compound	symmetry	case	method	result
cubic Rb2LiSbF6	#225	-	DFT-r2SCAN	energy of formation -2.80 eV/atom
orthorhombic niobium	#66	-	DFT-r2SCAN	density of states within about 0.2 eV of the Fermi level 0.977 states/eV per atom
C6H5ClN2	P-1	at 2 GPa	r2SCAN+D3(BJ)	lowest optical phonon at the zone centre (negative if imaginary) 47.66 cm⁻¹
rhombohedral Na2LiAg3C6	#155	-	LAK	energy of formation 0.25 eV/atom
rhombohedral Y3Sc3Al2N8	#160	-0.75% uniaxial strain along [1-100]	HISS	volume 11.6 Å³/atom
orthorhombic LaAuO3	#40	-	SevenNet-l3i5 (machine-learned potential)	lowest optical phonon at the zone centre (negative if imaginary) 83.09 cm⁻¹
monoclinic C4H4O2	#4	+3% biaxial strain in the (001) plane, other dimensions held	r2SCAN+D3(BJ)	energy relative to the unstrained cell 1.226 meV/atom; mean in-plane stress, positive in tension 0.604 GPa
Ba3Ge4	Cmmm	-	DFT-HSE06	calculated smallest direct gap 0.337 eV
tetragonal Cr2NiZn	#123	-	PBEsol+DMFT	largest lasting moment of a d shell in the paramagnet 0.544 μB; largest instantaneous moment of a d shell 2.129 μB; mass enhancement of the quasiparticles 1.583
BaSrHgGe	P42/mmc	-	SevenNet-l3i5 (machine-learned potential)	volume 32.9 Å³/atom
monoclinic AlScGe2O7	#5	-	MACE-MPA-0+D3(BJ) (machine-learned potential)	shear modulus (Hill average) 44.60 GPa; Young's modulus (Hill average) 122.1 GPa; Poisson's ratio (Hill average) 0.369; longitudinal speed of sound in a polycrystal 7.046 km/s; transverse speed of sound in a polycrystal 3.213 km/s; elastic Debye temperature 477.6 K
tetragonal Ti2TaNbNi2Al10	#139	-	DFT-PBEsol	transverse speed of sound in a polycrystal 3.796 km/s; elastic Debye temperature 509.1 K